Calculated properties

Q: What does DFT (PBEsol) give for Mg2AgGaSe4 in I-42m?
A: The volume is 25.2 Å³ per atom.